First-principles data

[HSE] Ba3SeO6 [R-3]: volume = 16 Å³/atom
[HSE12] LaYCo intermetallic [Immm]: volume = 26 Å³/atom